First-principles data

According to DFT (PBEsol), the band of the antisymmetric Hf-O stretch of O bonded to three Hf (mixed with the skeletal bend at Hf bonded to Cl and six O; one mode per cell) at the reacting site before the step O-HfCl3* + H2O → O-HfCl2(OH)* + HCl (earlier: HfCl4 binds at O-H and loses Cl as HCl) on HfO₂(1̄11) (monoclinic, hydroxylated, terminal OH 2.3/nm², bridging OH 2.3/nm²) (supercell cross-section 1.3 nm²) (remark: not checked against measurements) has an IR intensity per cell with the field normal to the surface of 79 km/mol.